Compound	Symmetry	Theory	Result
BeZn3Te3S	R3m	r2SCAN meta-GGA	density ρ 5.224 g/cc; ⟨dNN⟩ 2.379 Å; unit cell dimension a 8.249 Å; cell parameter along the c axis 10.03 Å; average Zn-site bond length (4 nearest neighbors) 2.566 Å
Cs2ScAlC4O12	P-1	HSE06 hybrid DFT	density ρ 3.394 g/cc; ⟨dNN⟩ 1.529 Å; unit cell dimension a 4.888 Å; lattice parameter b 7.324 Å; cell parameter along the c axis 8.551 Å; average Sc-site bond length (6 nearest neighbors) 2.087 Å